Simulation summary

formula	space group	case	theory	remark	result	lab value
Y2Zr3O9	P-1	-	HSE06	-	calculated band gap 5.44 eV	-
MgZn2Sb3	P21/c	temperature: 600, bands: hse06, carriers: holes, doping: 19	AMSET without the carriers' screening of phonons (r2SCAN's bands fitted to HSE06's, with spin-orbit coupling)	-	Seebeck coefficient with 10¹⁹ holes per cm³ at 600 K by AMSET 368 μV/K; peak power factor with holes at 600 K by AMSET 33.2 μW/(cm K²); peak power factor with holes at 600 K by AMSET along the best axis 48.6 μW/(cm K²); ratio of the best axis's peak power factor with holes at 600 K by AMSET to the worst axis's at that doping 1.9; peak figure of merit with holes at 600 K for an assumed lattice 1.00	-
CsCuO	I4/mmm	temperature: 300	r2SCAN+U	-	lattice thermal conductivity in its best direction at 300 K by the Boltzmann equation in r2SCAN+U 1.35 W/(m K); mean lattice thermal conductivity with one isotope of each element at 300 K by the Boltzmann equation in r2SCAN+U 1.26 W/(m K); share of the heat-carrying phonons' scattering that is by four-phonon collisions at 300 K by the Boltzmann equation in r2SCAN+U 12.0 %; free path beyond which half of the heat is carried at 300 K by the Boltzmann equation in r2SCAN+U 13.8 nm; lattice thermal conductivity along a at 300 K by the Boltzmann equation in r2SCAN+U 1.21 W/(m K); lattice thermal conductivity along b at 300 K by the Boltzmann equation in r2SCAN+U 1.21 W/(m K)	-
LiNO3	R-3c	-	Meep, on r2SCAN with the gap of HSE06	-	wire-grid extinction ratio at 193 nm 14.9 dB; wire-grid transmittance at 193 nm 41 %	-
α-ThSi2-type LaSi2	-	-	r²SCAN	-	bulk modulus 82 GPa	-
Pt2TiO6	C2/m	-	Boltzmann equation in r2SCAN+U	-	share of the lattice thermal conductivity that is tunnelling between modes at 300 K by the Boltzmann equation in r2SCAN+U 1.03 %; ratio of the best direction's lattice thermal conductivity to the worst's at 300 K by the Boltzmann equation in r2SCAN+U 4.75; lattice thermal conductivity in its worst direction at 300 K by the Boltzmann equation in r2SCAN+U 12.30 W/(m K); mean width of the phonons, as a share of their frequency, at 300 K by the Boltzmann equation in r2SCAN+U 1.46 %; mean lattice thermal conductivity in r2SCAN+U at 300 K 31.2 W/(m K)	-
MgGa2GeN4	I-4	-	r²SCAN	-	shear modulus 101 GPa; Young's modulus 256 GPa	-
SrPt2As2	I4/mmm	-	r²SCAN	-	energy of formation -0.74 eV/atom	-
Cu2Pd2O3	I41/amd	temperature: 900, bands: hse06, carriers: electrons, doping: 19	perturbation theory (r2SCAN+U)	-	electronic permittivity, as AMSET was given it 9.1	-
Cs2BiSb	P21/c	-	r2SCAN+rVV10	-	volume 47.1 Å³/atom	-
ordered In1.2Ga0.8Te5	P4/m	-	r2SCAN+rVV10	-	volume 33.2 Å³/atom	-
Mg3WO6	R3	-	r2SCAN+U	-	shear modulus 85 GPa; Young's modulus 216 GPa	-
Li3Ti4Ir4CuSi4	P-43m	temperature: 900, bands: hse06, carriers: holes, doping: 19	strained cells' levels (r2SCAN, without spin-orbit coupling)	-	holes' deformation potential 1.0 eV	-
Na3GaF6	Ia-3	-	HSE06	-	calculated band gap 8.00 eV	-
Cs3Cu5O4	C2/m	-	PBEsol	-	net moment 0.00 μB/atom	-
WSe2	P-6m2	carriers: electrons	PBEsol, with HSE06's band energies	-	electron mobility from full matrix elements, along the best axis 1600 cm²/(V s); electron mobility in the basal plane 1300 cm²/(V s); electron mobility along c, where the crystal is tetragonal, trigonal or hexagonal 1600 cm²/(V s); weighted electron mobility, the mobility times the density-of-states mass to the power 3/2 1200 cm²/(V s); momentum relaxation time of electrons 330 fs; size of the Seebeck coefficient with 10¹⁸ electrons per cm³, by that model 420 μV/K	-
Sm2MnN2	I4/mmm	-	r²SCAN	-	bulk modulus 131 GPa	-
Na2AgBi	Cmcm	-	r2SCAN+rVV10	-	density 5.63 g/cm³; energy above competing phases 10 meV/atom; cohesive energy 2.33 eV/atom	-
YZr3In2	P4/mmm	-	r²SCAN	the magnetic order is undecided	largest atomic moment 0.12 μB; magnetisation 0.01 T; size of the spin polarisation at Fermi level 3 %	-
SrZn2F6	P-31m	-	DD-r2SCANH with spin-orbit coupling	-	excess of the least direct gap over the band gap by DD-r2SCANH 0.23 eV	-
HgIn2Te4	P-42m	-	HSE06	-	calculated band gap 1.40 eV	HgIn2Te4 (defect chalcopyrite (uncertain), I-4): band gap = 0.86 eV (298 K)
(10-11) W3N2 surface	R-3m	-	r²SCAN	-	work function 4.93 eV	-
K2MgFe(CN)6	P21/c	temperature: 300	Boltzmann equation in the hybrid HSE06	-	mean width of the phonons, as a share of their frequency, at 300 K by the Boltzmann equation in HSE06 12.65 %	-
Y2ZnGaSiAsO2	R3m	-	HSE06 with spin-orbit coupling where it matters, at 300 K	-	density-of-states mass of the electrons in HSE06 2.21 mₑ	-
GaGeAs	Pmn21	-	r2SCAN+rVV10	-	lattice thermal conductivity along a at 300 K by the Boltzmann equation in r2SCAN 38.48 W/(m K); lattice thermal conductivity along b at 300 K by the Boltzmann equation in r2SCAN 34.78 W/(m K); lattice thermal conductivity along c at 300 K by the Boltzmann equation in r2SCAN 34.72 W/(m K); free path beyond which half of the heat is carried at 300 K by the Boltzmann equation in r2SCAN 234.8 nm; mean lattice thermal conductivity with one isotope of each element at 300 K by the Boltzmann equation in r2SCAN 37.67 W/(m K); share of the heat-carrying phonons' scattering that is by four-phonon collisions at 300 K by the Boltzmann equation in r2SCAN 8.9 %	-
TbGaF4	Cm	-	r²SCAN	4f moments left out	net moment 0.00 μB/atom	-
CdSiTe3	P-31m	-	r2SCAN+D3	-	density 5.89 g/cm³; energy above competing phases 96 meV/atom; states at Fermi level 0.79 per eV per atom	-
FeAsO4	P2/c	-	r2SCAN+U	-	shear modulus 112 GPa; Young's modulus 288 GPa	-
HfTa3Nb4	Im-3m	-	r²SCAN	-	energy of formation 0.05 eV/atom	-
K5(O2)Br3	P4/mbm	-	r2SCAN+rVV10	-	shear modulus 10 GPa; Young's modulus 25 GPa	-
TlYTe2	R-3m	-	r2SCAN+rVV10	-	energy of formation -1.24 eV/atom	-
Sr2LaNbN4	P-421c	-	r²SCAN	-	volume 17.3 Å³/atom	-